First-principles data

With LDA, we obtain for a (0 1 0) slab of PtNiSi2 (#31) (slab thickness = 5.4 Å) (remark: doubtful: it includes the strain energy of another functional's geometry) a surface energy per unit area of 2.3 J m⁻².

With PET-MAD-S 1.6 (machine-learned potential), we obtain for La2Sn (#194) an atomic volume of 32 Å3/atom.

Calculations on Sb substituting for Se (next to 3 W) in WMoS2Se2 (P3m1) (1 in 8) with r2SCAN+rVV10 (remark: doubtful: the moment doesn't fit the electron count, so bands are partly filled on this k-mesh) yield a total magnetic moment per cell of 0.875 Bohr magnetons and a maximum local spin moment of 0.113 Bohr magnetons.

Calculations on beta-ZrSi with PBEsol yield a N(E) within ~0.4 eV of E_F of 0.325 states/eV per atom.

Calculations on a (0 0 1) slab of ordered Si0.5Ge0.5 (#51) (11.0 Å slab, dangling bonds saturated with H) with MS2 yield a VBM depth below vacuum of 5.0 eV.

Calculations on a sheet of 2H-WSSe (P63mc) (1 layer) with r2SCAN+rVV10 (remark: doubtful) yield an electron affinity of 3.5 eV.

With PBE, we obtain for a (0 1 0) slab of WTiSi2 (#187) (slab thickness = 5.9 Å) a WF of 3.8 eV.

Calculations on a neutral Co vacancy in LiCoAs (P4/nmm) (24-atom cell) with PW91 (remark: doubtful) yield a N(E) within ~0.4 eV of E_F of 0.583 states/eV per atom.

Calculations on Na-site Hg (site 3 of 3) in Na3BiO4 (#13) (1 of 12 replaced) with PBEsol yield a substitution energy E_sub of 2.6 eV.

Calculations on Be3La2As4 (#187) with PET-MAD-S 1.6 (machine-learned potential) yield an E_f of -0.7 eV atom⁻¹.

Calculations on Si-site Ge in alpha-ThSi2-type LaSi2 (#141) (1 of 20 replaced) with revPBE yield a N(E) within ~0.4 eV of E_F of 0.489 states/eV per atom.

With BLYP, we obtain for a nanosheet of Bi3SbS6 (remark: doubtful) an electron affinity of 4.1 eV.

With LDA, we obtain for a (11-20) slab of InAl2BSb4 (#160) (slab thickness = 6.3 Å) a mean nearest-neighbor separation of 2.452 Å, a film thickness measured between the outermost atomic centers of 5.010 Å and a minimum interatomic distance of 1.683 Å.

With PBEsol, we obtain for O-site N in wurtzite ZnO (dopant: N, 12.5%) a length of lattice vector a of 3.219 Å, a lattice constant c of 5.245 Å, an avg. dopant–NN distance (4 neighbors) of 1.927 Å and a volume change per atom of -0.272 %.

Calculations on a (0 1 0) slab of ordered Hf0.5Ti0.5O2 (#11) (slab thickness = 5.5 Å) with PBE (remark: doubtful: the cell's symmetry or starting geometry may have kept it from a lower structure) yield a surface energy per unit area of 0.9 J m⁻².

With r2SCAN, we obtain for a (11-20) slab of ordered Hg0.5Zn0.5Te (#160) (slab thickness = 11.1 Å) a surface energy per unit area of 0.2 J m⁻².

With PET-OMAD-S (machine-learned potential), we obtain for the (101) surface of YTi2Ga4 (I4/mmm) (8.3 Å film) a surface energy per unit area of 1.4 J m⁻².

With HSE06, we obtain for a (11-20) slab of ordered Ga0.5Al0.5Sb (#160) (slab thickness = 6.6 Å) a VBM depth below vacuum of 5.1 eV.

With vdW-DF-cx, we obtain for a sheet of TiMoTe4 (Pmn21) (1 layer) (remark: doubtful: it includes the strain energy of another functional's geometry) an E_f of -0.2 eV atom⁻¹.

Calculations on Na4PdAu3Pb4 (#21) with PBE yield a N(E) within ~0.4 eV of E_F of 0.300 states/eV per atom.

Calculations on a nanosheet of 3R-MoTe2 (2-layer stack) with rVV10 (remark: doubtful) yield a VBM depth below vacuum of 5.0 eV. In experiments on MoTe2 (P63/mmc), the ionisation energy is 4.9 eV ((0001) face, photoemission).

Calculations on CoPd2Ni (#65) with PBEsol yield a net magnetization of 0.8 μ_B/atom.

With PBE+D3(BJ), we obtain for a nanosheet of alpha-PtO2 (#164) (1-layer-thick film) a hole effective mass (harmonic mean over directions) of 2.791 m_0.

With LDA, we obtain for a (11-20) slab of Cd2NF (#166) (slab thickness = 6.9 Å) a WF of 4.6 eV.